Task: estimate the DFT-HSE06 result for Mn on the Al site in wurtzite AlN [P63mc] (charge +2, spin 1, about C3v symmetry, nucleus: Al with 4 N at 1.86 to 2.00 Å, 3.1 Å from the atom with the most spin, mean of 3 alike) (remark: the isotropic part lacks core polarization).
Answer: isotropic ²⁷Al hyperfine coupling a 7.37 MHz and axial ²⁷Al hyperfine coupling b (A∥ = a + 2b) 1.15 MHz